Computed values

With r²SCAN, we obtain for rhombohedral Y3S2F5 (space group No. 166) a mass density of 4.02 g/cm^3, a decomposition energy (negative if stable) of 49 meV atom⁻¹ and an atomization energy per atom of 6.02 eV/atom. Calculations on Si: silicon with 3 Si removed, in charge state −2, structure 9f13fd with r²SCAN yield an energy relative to the starting structure of -1.84 eV.